First-principles data

Within r²SCAN, CsCl-type RuSi is found to have a bulk modulus B of 281 GPa.
Nb3MoRu (space group Cmcm) was studied in r2SCAN+rVV10, where its bulk modulus B equals 232 GPa.
Within r²SCAN, Mg2Al2Te2S3 (space group P-3m1) is found to have a bulk modulus B of 26 GPa.
Sr₃Ni₄In₄ (space group #217) was studied in LDA, where its bulk modulus B equals 76 GPa.
cubic BaMoO₃ was studied in r²SCAN, where its bulk modulus B equals 184 GPa.
KLiBeF4 (space group P63) was studied in r²SCAN, where its bulk modulus B equals 38 GPa.
Within r2SCAN+U+rVV10, SrTe2 (space group I4/mcm) is found to have a bulk modulus B of 37 GPa.
B2 ScMg was studied in r²SCAN, where its bulk modulus B equals 52 GPa.
LiCuTe (space group #216) was studied in r²SCAN, where its bulk modulus B equals 49 GPa.
Within r²SCAN, LaRhHg (space group #63) is found to have a bulk modulus B of 73 GPa.
Within r²SCAN, TaAu₄ (space group #87) is found to have a bulk modulus B of 184 GPa.
Within r2SCAN+rVV10, PbSn3Te4 (space group Pm-3m) is found to have a bulk modulus B of 46 GPa.
Within r²SCAN, Mg2Fe3Ga (space group P63/mmc) is found to have a bulk modulus B of 93 GPa.
Ti₄TaRe (space group #12) was studied in r²SCAN, where its bulk modulus B equals 160 GPa.
In₂SnS (space group #122) was studied in r2SCAN+rVV10, where its bulk modulus B equals 46 GPa.
Within r2SCAN+rVV10, CrCl₂F (space group #12) is found to have a bulk modulus B of 24 GPa.
Within r²SCAN, NaAlH4 (space group I41/a) is found to have a bulk modulus B of 21 GPa.
Sr₂CuO₂Se (space group #123) was studied in r²SCAN, where its bulk modulus B equals 80 GPa.
Within r2SCAN+rVV10, ordered ZnTe₀.₈₇₅S₀.₁₂₅ (space group #111) is found to have a bulk modulus B of 55 GPa.
Within r²SCAN, rock-salt SrO (space group Fm-3m) is found to have a bulk modulus B of 94 GPa. As measured, it has a bulk modulus of 84.4 GPa (240 K, from single-crystal elastic constants).
Within r2SCAN+rVV10, Pb₇SiTe₈ (space group #225) is found to have a bulk modulus B of 46 GPa.
Mn3Ga4Ge2 (space group C2) was studied in r²SCAN, where its bulk modulus B equals 69 GPa.
Within r2SCAN+rVV10, Rb₃AuPb₄ (space group #59) is found to have a bulk modulus B of 16 GPa.
MoCoSi (space group #62) was studied in r²SCAN, where its bulk modulus B equals 250 GPa.
AsTe (space group #225) was studied in r²SCAN, where its bulk modulus B equals 68 GPa.
Within r2SCAN+rVV10, rhombohedral SbI₃ is found to have a bulk modulus B of 13 GPa.
WRu2Zn (space group Fm-3m) was studied in r²SCAN, where its bulk modulus B equals 282 GPa.
V₃Cr₂Ga (space group #164) was studied in GGA-PBEsol, where its bulk modulus B equals 214 GPa.
Ba₃SnRuO₇ (space group #107) was studied in r²SCAN, where its bulk modulus B equals 128 GPa.
Y₃Si (space group #62) was studied in r²SCAN, where its bulk modulus B equals 58 GPa.
Cs₂KMg₂F₇ (space group #139) was studied in r²SCAN, where its bulk modulus B equals 46 GPa.
HfTa3N6 (space group P21/m) was studied in r²SCAN, where its bulk modulus B equals 300 GPa.